DFT results

HSE06 predicts that triclinic Li11Ta3O12F2 (P1, no. 1) has a calculated VBM–CBM gap of 5.78 eV. r²SCAN+rVV10 predicts that monoclinic TlBiO2(NO3)2 (P2/c, no. 13) has a calculated VBM–CBM gap of 1.95 eV. HSE06 predicts that orthorhombic Ca(N3)2 (Fddd, no. 70) has a calculated VBM–CBM gap of 4.78 eV. HSE06 predicts that monoclinic CsTl2F3 (P2_1/m, no. 11) has a calculated VBM–CBM gap of 3.80 eV. When BiCuOSe (P4/nmm) is measured, the band gap is 0.8 eV (ZrCuSiAs type). r²SCAN predicts that tetragonal BiCuOSe (P4/nmm, no. 129) has a calculated VBM–CBM gap of 0.56 eV. r²SCAN gives tetragonal ordered Ba0.5Sr0.5HfO3 (I-42m, no. 121) a calculated VBM–CBM gap of 4.50 eV. r²SCAN+rVV10 gives rhombohedral Rb2AgSbCl6 (R-3, no. 148) a calculated VBM–CBM gap of 1.83 eV. r²SCAN gives LuPaAsTe2 (Cmcm) a calculated VBM–CBM gap of 0.00 eV. r²SCAN+rVV10 gives TiOBr2 (C2) a calculated VBM–CBM gap of 1.67 eV. HSE06 predicts that rhombohedral MgScAlO4 (R3m, no. 160) has a calculated VBM–CBM gap of 6.11 eV. r²SCAN predicts that orthorhombic ScPS (Cmcm, no. 63) has a calculated VBM–CBM gap of 0.00 eV. r²SCAN gives monoclinic LiGa3O5 (C2/m, no. 12) a calculated VBM–CBM gap of 3.44 eV.